Compound & Space group & Case & Functional & Remark & Result \\
\hline
monoclinic hafnium oxide & - & $\mathrm{Nb_{Hf}}$–$\mathrm{C_{O}}$ pair, charge 0, spin 1/2, on the O site with 4 Hf at a mean 2.20 Å, about C1 symmetry, nucleus: Nb with 6 O at 1.95 to 2.30 Å and 1 C at 2.00 Å, part of the defect, 2.0 Å from the atom with the most spin & r²SCAN on HSE06 geometries & this charge is never the stable one & spin density integrated over the atom's Voronoi cell -0.010 electrons \\
rutile germanium dioxide & P4$_{2}$/mnm, no. 136 & point defect $\mathrm{Cd_{Ge}}$, charge -1, spin 1/2, about D2h symmetry, nucleus: Ge with 6 O at 1.87 to 1.91 Å, 5.76 Å from the atom with the most spin, mean of 2 alike & PBEsol on HSE06 geometries & - & spin density integrated over the atom's Voronoi cell 0.000 electrons \\
zinc blende silicon carbide & - & point defect $\mathrm{Mg_{Si}}$, 3C polytype, charge +1, spin 3/2, about Td symmetry, nucleus: Si with 4 C at 1.88 to 1.89 Å, 3.58 Å from the atom with the most spin, mean of 6 alike & DD-PBE0 on HSE06 geometries & - & spin density integrated over the atom's Voronoi cell 0.000 electrons \\
β-silicon nitride & - & point defect $\mathrm{Ag_{Si}}$, charge -1, spin 1, about Cs symmetry, nucleus: Si with 4 N at 1.67 to 1.74 Å, 3.2 Å from the atom with the most spin & PBEsol on HSE06 geometries & - & spin density integrated over the atom's Voronoi cell 0.005 electrons \\
cubic yttrium oxide & - & point defect $\mathrm{Cu_{Y}}$, charge +2, spin 1, on the Y site with 6 O at a mean 2.28 Å, about C1 symmetry, nucleus: Y with 6 O at 2.18 to 2.36 Å, 2.27 Å from the atom with the most spin & DD-PBE0 on HSE06 geometries & a lower, rearranged state exists & spin density integrated over the atom's Voronoi cell -0.011 electrons \\
A-type lanthanum oxide & - & $\mathrm{N_{O}}$–$\mathrm{Ge_{La}}$ pair, charge +3, spin 1/2, on the O site with 4 La at a mean 2.39 Å, about C1 symmetry, nucleus: La with 7 O at 2.39 to 2.75 Å, 5.37 Å from the atom with the most spin & r²SCAN on HSE06 geometries & - & spin density integrated over the atom's Voronoi cell 0.002 electrons \\
zinc blende gallium phosphide & F$\bar{4}$3m, no. 216 & point defect $\mathrm{Mn_{Ga}}$, charge 0, spin 2, about C3v symmetry, nucleus: Ga with 4 P at 2.36 to 2.37 Å, 3.82 Å from the atom with the most spin, mean of 3 alike & HSE06 & - & spin density integrated over the atom's Voronoi cell 0.001 electrons; s-orbital spin population in the atom's PAW sphere 0.004 electrons; net p-electron spin within the atom's projector augmented-wave sphere -0.004 electrons; d-projected spin magnetization within the atom's PAW sphere -0.002 electrons \\
α-Al2O3 & R-3c & Pt on Al's site, charge +2, spin 1/2, about C1 symmetry, nucleus: Pt with 6 O at 1.90 to 1.98 Å, part of the defect and with the most spin & DD-PBE0 on HSE06 geometries & - & spin density integrated over the atom's Voronoi cell 0.380 electrons \\
zinc blende gallium arsenide & - & $\mathrm{Sn_{Ga}}$–$\mathrm{As_{Ga}}$ pair, charge 0, spin 1/2, about Cs symmetry, nucleus: Sn with 4 As at 2.57 to 2.61 Å, part of the defect, 4.87 Å from the atom with the most spin & HSE06 & - & spin density integrated over the atom's Voronoi cell 0.005 electrons; net p-electron spin within the atom's projector augmented-wave sphere 0.001 electrons; d-projected spin magnetization within the atom's PAW sphere 0.001 electrons \\
α-quartz silica & P3$_{2}$21, no. 154 & $\mathrm{S_{O}}$–$\mathrm{Mg_{Si}}$ pair, charge -1, spin 1/2, about C1 symmetry, nucleus: Si with 3 O at 1.61 Å and 1 S at 2.08 Å, 2.08 Å from the atom with the most spin & HSE06 & - & spin density integrated over the atom's Voronoi cell 0.020 electrons; s-orbital spin population in the atom's PAW sphere -0.003 electrons; net p-electron spin within the atom's projector augmented-wave sphere -0.003 electrons; d-projected spin magnetization within the atom's PAW sphere 0.004 electrons \\
tetragonal hafnium silicate (HfSiO$_{4}$) & I4$_{1}$/amd, no. 141 & point defect $\mathrm{La_{Hf}}$, charge 0, spin 1/2, about C1 symmetry, nucleus: Si with 4 O at 1.59 to 1.65 Å, 1.65 Å from the atom with the most spin & PBEsol on HSE06 geometries & the defect's images may have set the spin's place & spin density integrated over the atom's Voronoi cell -0.005 electrons \\
zinc blende SiGe & - & point defect $\mathrm{Cr_{Si}}$, an ordered alloy, charge 0, spin 1, about Td symmetry, nucleus: Ge with 4 Si at 2.40 Å, 6.05 Å from the atom with the most spin, mean of 12 alike & r²SCAN on HSE06 geometries & may be spin-contaminated & spin density integrated over the atom's Voronoi cell -0.015 electrons \\
diamond cubic Si & Fd-3m & Zn on Si's site next to interstitial Ni, charge 0, spin 1, about C3v symmetry, nucleus: Si with 4 Si at 2.35 to 2.37 Å, 4.3 Å from the atom with the most spin, mean of 6 alike & HSE06 & the ground state is unsure & spin density integrated over the atom's Voronoi cell 0.022 electrons; s-orbital spin population in the atom's PAW sphere 0.001 electrons; net p-electron spin within the atom's projector augmented-wave sphere 0.005 electrons; d-projected spin magnetization within the atom's PAW sphere 0.002 electrons \\
HZO (HfZrO$_{4}$) & Pc, no. 7 & $\mathrm{Y_{Zr}}$–$\mathrm{C_{O}}$ pair, polar orthorhombic phase, Hf and Zr in alternate (001) planes, charge +2, spin 1/2, on the O site with 2 Hf and 2 Zr at a mean 2.19 Å, about C1 symmetry, nucleus: Y with 7 O at 2.11 to 2.82 Å, part of the defect, 3.3 Å from the atom with the most spin & r²SCAN on HSE06 geometries & - & spin density integrated over the atom's Voronoi cell -0.002 electrons \\
anatase titanium dioxide & I4$_{1}$/amd, no. 141 & point defect $\mathrm{Mn_{Ti}}$, charge +1, spin 2, about Cs symmetry, nucleus: Mn with 6 O at 1.84 to 1.94 Å, part of the defect and with the most spin & PBEsol on HSE06 geometries & a lower, rearranged state exists; a state with opposed spins is lower; the ground state is unsure; not a gapped ground state in this method & spin density integrated over the atom's Voronoi cell 2.594 electrons \\
β-gallium oxide & C2/m, no. 12 & point defect $\mathrm{Sr_{Ga}}$, charge 0, spin 1/2, on the Ga site with 6 O at a mean 2.00 Å, about C1 symmetry, nucleus: Ga with 6 O at 1.93 to 2.09 Å, 2.09 Å from the atom with the most spin & PBEsol on HSE06 geometries & a lower, rearranged state exists & spin density integrated over the atom's Voronoi cell -0.002 electrons \\
monoclinic ZrO2 & P21/c & F on O's site next to Ti on Zr's site, charge -1, spin 1, on the O site with 3 Zr at a mean 2.09 Å, about C1 symmetry, nucleus: O with 3 Zr at 2.12 to 2.18 Å and 1 Ti at 2.27 Å, 2.27 Å from the atom with the most spin & r²SCAN on HSE06 geometries & - & spin density integrated over the atom's Voronoi cell 0.037 electrons \\
zinc-blende InP & F-43m & S on P's site next to a vacancy of P, charge +1, spin 1/2, about C1 symmetry, nucleus: In with 3 P at 2.56 to 2.60 Å and 1 In at 3.22 Å, with the most spin & r²SCAN on HSE06 geometries & this charge is never the stable one & spin density integrated over the atom's Voronoi cell 0.264 electrons \\